| Crystal | Space group | System | Method | Result |
|---|---|---|---|---|
| BaZnO2 | P3121 | (10-10) surface, ending in ZnO over ZnO and, on the other side, ending in Ba over O | r2SCAN meta-GGA | mean surface energy 0.97 J/m²; filled surface states above valence top 0.19 eV; empty surface states below conduction bottom 0.35 eV; mean tensile surface stress averaged over directions 0.4 N/m |
| eta-Ti₄Cu₂O | - | (110) slab, terminated by a half layer of Cu, with 2 Ti beneath and, on the other side, terminated by a half layer of Cu, with Ti₃Cu₂O beneath | r2SCAN meta-GGA | mean surface energy 2.20 J/m²; mean tensile surface stress averaged over directions 2.0 N/m |
| monoclinic Sc₃Te₄ | C2/m | (001) slab, terminated by a half layer of Sc, with Te beneath | r2SCAN+rVV10 | mean surface energy 0.99 J/m²; mean tensile surface stress averaged over directions -0.1 N/m |
| cubic Co₄N | Pm3̄m | (110) slab, Co₂N-terminated, with 2 Co beneath and, on the other side, terminated by 2 Co, with Co₂N beneath | r2SCAN meta-GGA | mean surface energy 2.10 J/m²; mean tensile surface stress averaged over directions 1.8 N/m |
| TiFe4Sn | F-43m | (111) surface, ending in half a plane of Sn over Fe and, on the other side, ending in half a plane of Sn over 3 Fe | r2SCAN meta-GGA | mean surface energy 1.99 J/m²; mean tensile surface stress averaged over directions 1.0 N/m |
| beta-Fe₂O(PO₄) | - | (101) slab, terminated by a half layer of O, with 3 O beneath and, on the other side, terminated by a half layer of O, with O and 3 Fe beneath | r2SCAN meta-GGA | mean surface energy 1.48 J/m²; mean tensile surface stress averaged over directions 1.4 N/m |
| In7Ga3 | P-1 | (01-1) surface, ending in In over In and Ga and, on the other side, ending in In over Ga | r2SCAN meta-GGA | mean surface energy 0.50 J/m²; mean tensile surface stress averaged over directions 0.9 N/m |
| monoclinic ordered Mg₀.₁₂₅Zn₀.₈₇₅O | Cm | (010) slab, MgZn₃O₄-terminated, with Zn₄O₄ beneath and, on the other side, Zn₄O₄-terminated, with MgZn₃O₄ beneath | r2SCAN meta-GGA | mean surface energy 1.21 J/m²; mean tensile surface stress averaged over directions -0.6 N/m |
| orthorhombic Mn₂CoGe | Imm2 | (011) slab, terminated by a half layer of Mn, with Mn and Co beneath and, on the other side, terminated by a half layer of Mn, with Ge beneath | r2SCAN meta-GGA | mean surface energy 1.61 J/m²; mean tensile surface stress averaged over directions 2.7 N/m |
| tetragonal Nb₅MoSn₂ | P4̄m2 | (100) slab, terminated by a half layer of Nb, with NbMoSn beneath and, on the other side, terminated by a half layer of Nb, with Nb₂Sn beneath | r2SCAN meta-GGA | mean surface energy 2.16 J/m²; mean tensile surface stress averaged over directions 2.8 N/m |
| BaCe2ZnS5 | I4/mcm | (112) surface, ending in half a plane of Zn2S2 over S | r2SCAN meta-GGA | mean surface energy 0.61 J/m²; filled surface states above valence top 0.18 eV; mean tensile surface stress averaged over directions 0.5 N/m |
| C15 LaRh₂ | Fd3̄m | (111) slab, Rh-terminated, with La beneath and, on the other side, La-terminated, with 3 Rh beneath | r2SCAN meta-GGA | mean surface energy 1.61 J/m²; mean tensile surface stress averaged over directions 3.2 N/m |
| orthorhombic MgRuO₄ | Pnc2 | (100) slab, Mg-terminated, with O beneath and, on the other side, O-terminated, with O and Ru beneath | r2SCAN meta-GGA | mean surface energy 1.22 J/m²; mean tensile surface stress averaged over directions -2.6 N/m |
| orthorhombic Ni₃VTe₂Se₂ | Cmm2 | (310) slab, terminated by Se (out of TeSe), with Ni, Te (out of TeSe), NiV (out of Ni₂V) and TeSe beneath and, on the other side, terminated by Ni (out of Ni₂V), with Se (out of TeSe), Te (out of TeSe) and Ni₂V beneath | r2SCAN meta-GGA | mean surface energy 0.51 J/m²; mean tensile surface stress averaged over directions -0.1 N/m |
| tetragonal Bi₂Cu₂O₂TeS | P4mm | (101) slab, Bi-terminated, with O beneath and, on the other side, Bi-terminated, with Cu beneath | r2SCAN meta-GGA | mean surface energy 0.45 J/m²; mean tensile surface stress averaged over directions 0.4 N/m |
| tetragonal La₂MgPd₂ | P4/mbm | (110) slab, La-terminated, with 2 Mg beneath and, on the other side, Pd-terminated, with La₂Pd₂ beneath | r2SCAN meta-GGA | mean surface energy 1.07 J/m²; mean tensile surface stress averaged over directions 0.4 N/m |
| cubic InCr₂Se₄ | Fd3̄m | (100) slab, terminated by a half layer of In, with 2 Se beneath | r2SCAN meta-GGA | mean surface energy 0.45 J/m²; mean tensile surface stress averaged over directions 1.9 N/m |
| monoclinic Co₂(OH)₃Cl | C2/m | (100) slab, O₂H₂-terminated, with 2 Co beneath and, on the other side, Cl-terminated, with OH beneath | r2SCAN+U | mean surface energy 0.46 J/m²; filled surface states above valence top 0.14 eV; empty surface states below conduction bottom 0.22 eV; mean tensile surface stress averaged over directions 0.7 N/m |
| EuCu2Sn2 | C2/m | (100) surface, ending in Sn over Cu and, on the other side, ending in Eu over Sn | r2SCAN meta-GGA | mean surface energy 0.91 J/m²; mean tensile surface stress averaged over directions -0.1 N/m |
| Y5Ge2O12 | C2/m | (001) surface, ending in 2 O over Y and, on the other side, ending in Y over 2 O | r2SCAN meta-GGA | mean surface energy 1.43 J/m²; mean tensile surface stress averaged over directions 0.1 N/m |
| monoclinic AgInTeSe | Cc | (110) slab, Ag-terminated, with Te beneath and, on the other side, Te-terminated, with In beneath | r2SCAN+rVV10 | mean surface energy 0.42 J/m²; mean tensile surface stress averaged over directions 0.4 N/m |
| rutile GeO₂ | - | (210) slab, O-terminated, with O, Ge and O beneath and, on the other side, O-terminated, with Ge beneath | r2SCAN meta-GGA | mean surface energy 1.36 J/m²; filled surface states above valence top 0.60 eV; empty surface states below conduction bottom 0.11 eV; mean tensile surface stress averaged over directions 2.4 N/m |
| C36 HfZn₂ | P6₃/mmc | (0001) slab, Hf-terminated, with Zn beneath and, on the other side, terminated by 3 Zn, with Hf and Zn beneath | r2SCAN meta-GGA | mean surface energy 1.76 J/m²; mean tensile surface stress averaged over directions 1.8 N/m |
| half-Heusler HfRhSb | F-43m | (100) surface, ending in Rh over HfSb and, on the other side, ending in HfSb over Rh | r2SCAN meta-GGA | mean surface energy 1.98 J/m²; mean tensile surface stress averaged over directions 1.9 N/m |
| cubic Sr₂TmReO₆ | Fm3̄m | (311) slab, terminated by SrO (out of SrO₂), with O beneath and, on the other side, terminated by O (out of SrO₂), with Re beneath | r2SCAN meta-GGA | mean surface energy 1.29 J/m²; mean tensile surface stress averaged over directions 0.9 N/m |
| tetragonal ordered BeTe₀.₇₅Se₀.₂₅ | P4̄m2 | (001) slab, terminated by a half layer of Be, with Se beneath and, on the other side, terminated by a half layer of Be, with Te, Be, Te, Be and Te beneath | r2SCAN meta-GGA | mean surface energy 0.75 J/m²; empty surface states below conduction bottom 0.46 eV; mean tensile surface stress averaged over directions -0.9 N/m |
| hexagonal ScZn₂ | P6₃/mmc | (101̄1) slab, terminated by a half layer of ScZn, with Zn beneath and, on the other side, terminated by a half layer of ScZn, with Sc beneath | r2SCAN meta-GGA | mean surface energy 1.51 J/m²; mean tensile surface stress averaged over directions 1.1 N/m |
| triclinic ScZr₉O₂₀ | P1 | (11̄1) slab, Zr₅O₁₀-terminated, with ScZr₄O₁₀ beneath and, on the other side, ScZr₄O₁₀-terminated, with Zr₅O₁₀ beneath | r2SCAN meta-GGA | mean surface energy 1.38 J/m²; mean tensile surface stress averaged over directions 3.1 N/m |
| DyCr2Si2 | I4/mmm | (101) surface, ending in Dy over Cr and, on the other side, ending in Cr over Si | r2SCAN meta-GGA | mean surface energy 2.01 J/m²; mean tensile surface stress averaged over directions -0.1 N/m |
| tetragonal Cu₂InBSe₄ | I4̄ | (110) slab, Se-terminated, with CuB beneath and, on the other side, Se-terminated, with CuIn beneath | r2SCAN meta-GGA | mean surface energy 0.35 J/m²; mean tensile surface stress averaged over directions 0.6 N/m |
| tetragonal ordered CuGa₀.₅Al₀.₅Te₂ | I4̄ | (101) slab, Te-terminated, with Ga beneath and, on the other side, Cu-terminated, with Te, Cu, Te and Al beneath | r2SCAN+rVV10 | mean surface energy 0.55 J/m²; mean tensile surface stress averaged over directions 0.3 N/m |
| cubic Mn₃Si | Fm3̄m | (100) slab, terminated by 2 Mn, with MnSi beneath and, on the other side, MnSi-terminated, with 2 Mn beneath | r2SCAN meta-GGA | mean surface energy 1.74 J/m²; mean tensile surface stress averaged over directions 2.9 N/m |